Computed values

Compound & Symmetry & Method & Result \\
\hline
orthorhombic Mn₄Nb₂Si₅ & Ibam & r2SCAN meta-GGA & volume per atom 13.2 A^3/atom \\
orthorhombic cesium lead bromide & - & DD-RSH-CAM with spin-orbit coupling & calculated bandgap 2.33 eV \\